Simulation summary

At the LAK on r²SCAN geometries level, an O atom (bonded to 1 In, 2 Ga and 1 Zn; 2.84 Å from the defect) at an O vacancy holding one H (charge -1; as H on metal; the missing O was bonded to 2 In, 1 Ga and 1 Zn; nearest metals Zn at 1.7 Å, Ga at 1.7 Å, In at 2.0 Å, In at 2.3 Å and Zn at 3.2 Å) in melt-quenched amorphous InGaZnO4 (quench rate 3 K/ps) (remark: such values missed their lab check; a learned potential made the glass; it may ionize in a larger cell; metals trap two of the electrons, and in HSE06 such forms are almost never as stable as charge +1; the sign means little, as η is near 1) shows a C_Q(¹⁷O) of 1.87 MHz.
At the HSE06 ΔSCF on r²SCAN+rVV10 geometries level, an N atom (in C8H26N4Zr; bonded to H, 2 C and Zr; donating an H bond to O) of reacted Zr(NMe2)4 (turned into C8H26N4Zr (with H2 from the slab, on O)) on silanol-terminated SiO2 (α-cristobalite, (101) face) with 4.9 single ≡Si–OH sites per nm² (at a coverage of 0.61/nm²) (remark: its lab check passed, but had no case like this; other products may be lower) shows a N 1s core-electron binding energy (CEBE) from the adsorbate-free substrate's vacuum level on a scale anchored to one measured line of 404.73 eV.